DFT results

glassy molybdenum-germanium (79 at.% Mo and 21 at.% Ge) / DFT (r2SCAN) (remark: a learned potential made the glass; some cells are partly ordered; not converged) / Seebeck coefficient at room temperature: -0.5 μV K⁻¹
glassy tungsten-silicon (79 at.% W and 21 at.% Si) / DFT (r2SCAN) (remark: a learned potential made the glass; some cells are partly ordered; not converged) / Seebeck coefficient at room temperature: -0.2 μV K⁻¹
glassy titanium-tantalum-zirconium-phosphorus (46 at.% Ti, 15 at.% Ta, 15 at.% Zr and 24 at.% P) / DFT (r2SCAN) (remark: a learned potential made the glass; not converged) / Seebeck coefficient at room temperature: 0.7 μV K⁻¹
amorphous W76P24 / DFT (r2SCAN) (remark: a learned potential made the glass; not converged) / Seebeck coefficient at room temperature: -1.7 μV K⁻¹
glassy tungsten-copper (59 at.% W and 41 at.% Cu) / DFT (r2SCAN) (remark: a learned potential made the glass; not converged) / Seebeck coefficient at room temperature: -0.4 μV K⁻¹
glassy zirconium-titanium (67 at.% Zr and 33 at.% Ti) / DFT (r2SCAN) (remark: a learned potential made the glass; some cells are partly ordered; not converged) / Seebeck coefficient at room temperature: 3.2 μV K⁻¹
amorphous Ni57Ta43 / DFT (r2SCAN) (remark: a learned potential made the glass; not converged) / Seebeck coefficient at room temperature: 1.2 μV K⁻¹
amorphous Ti37Zr27B20Si16 / DFT (r2SCAN) (remark: a learned potential made the glass; not converged) / Seebeck coefficient at room temperature: 1.8 μV K⁻¹
glassy nickel-magnesium-silicon (61 at.% Ni, 16 at.% Mg and 23 at.% Si) / DFT (r2SCAN) (remark: a learned potential made the glass; not converged) / Seebeck coefficient at room temperature: -1.2 μV K⁻¹
amorphous Ni61Ta29Si10 / DFT (r2SCAN) (remark: a learned potential made the glass; not converged) / Seebeck coefficient at room temperature: -1.0 μV K⁻¹
glassy Ca3AlGa / DFT (r2SCAN) (remark: a learned potential made the glass; not converged) / Seebeck coefficient at room temperature: 1.4 μV K⁻¹
glassy Al9Y / DFT (r2SCAN) (remark: a learned potential made the glass; some cells are partly ordered; not converged) / Seebeck coefficient at room temperature: 3.3 μV K⁻¹
amorphous Ni41Cu24Al23P12 / DFT (r2SCAN) (remark: a learned potential made the glass; not converged) / Seebeck coefficient at room temperature: 1.6 μV K⁻¹
copper-titanium-nickel-nitrogen glass (63 at.% Cu, 14 at.% Ti, 7 at.% Ni and 16 at.% N) / DFT (r2SCAN) (remark: a learned potential made the glass; the alloy has partly unmixed; some cells are partly ordered; not converged) / Seebeck coefficient at room temperature: -1.7 μV K⁻¹
glassy Ni7Pd3 / DFT (r2SCAN) (remark: a learned potential made the glass; some cells are partly ordered; not converged) / Seebeck coefficient at room temperature: 5.3 μV K⁻¹
glassy Ca4Al / DFT (r2SCAN) (remark: a learned potential made the glass; not converged) / Seebeck coefficient at room temperature: 3.5 μV K⁻¹
W5IrB4 glass / DFT (r2SCAN) (remark: a learned potential made the glass; not converged) / Seebeck coefficient at room temperature: 2.4 μV K⁻¹
amorphous Mo58N24Si12B6 / DFT (r2SCAN) (remark: a learned potential made the glass; not converged) / Seebeck coefficient at room temperature: -2.3 μV K⁻¹
amorphous Zr51Al28Si21 / DFT (r2SCAN) (remark: a learned potential made the glass; not converged) / Seebeck coefficient at room temperature: -1.8 μV K⁻¹
glassy zirconium-calcium-boron-phosphorus (69 at.% Zr, 19 at.% Ca, 7 at.% B and 5 at.% P) / DFT (r2SCAN) (remark: a learned potential made the glass; the alloy has partly unmixed; not converged) / Seebeck coefficient at room temperature: 0.7 μV K⁻¹
glassy nickel-tantalum-aluminum-silicon (55 at.% Ni, 20 at.% Ta, 10 at.% Al and 15 at.% Si) / DFT (r2SCAN) (remark: a learned potential made the glass; not converged) / Seebeck coefficient at room temperature: 1.4 μV K⁻¹
glassy nickel-silicon-phosphorus (66 at.% Ni, 27 at.% Si and 7 at.% P) / DFT (r2SCAN) (remark: a learned potential made the glass; some cells are partly ordered; not converged) / Seebeck coefficient at room temperature: -1.1 μV K⁻¹
amorphous Zr40Cu35Al15Ni10 / DFT (r2SCAN) (remark: a learned potential made the glass; not converged) / Seebeck coefficient at room temperature: 0.9 μV K⁻¹
glassy tantalum-nickel-tungsten-boron (38 at.% Ta, 26 at.% Ni, 14 at.% W and 22 at.% B) / DFT (r2SCAN) (remark: a learned potential made the glass; not converged) / Seebeck coefficient at room temperature: 3.7 μV K⁻¹